First-principles data

At the PBEsol level, rhombohedral ordered AlAs0.5Sb0.5 (R3m) shows a unit-cell edge length a of 4.182 Å, a unit cell dimension c of 20.54 Å, a mass per unit volume of 4.014 g cm⁻³ and an average nearest-neighbour interatomic distance of 2.514 Å. According to r2SCAN, rhombohedral CsBiF4 (R-3m) (at 3 GPa) has a unit-cell edge length a of 4.128 Å, a unit cell dimension c of 22.92 Å, a mass per unit volume of 6.156 g cm⁻³, an average nearest-neighbour interatomic distance of 2.400 Å, a minimum first-shell distance around Cs of 2.869 Å and a distance from cesium to the furthest atom in its first coordination sphere of 2.869 Å.